monoclinic Cd2Si2AsP3 in C2 | DFT (r2SCAN) | electronic part of the relative permittivity (ε_el): 10.01 | wavenumber of the lowest optical phonon at the Γ point: 64 cm-1 | wavenumber of the highest vibrational mode at the Brillouin zone center with TO–LO splitting: 497 cm-1 | maximum principal static relative permittivity: 12.8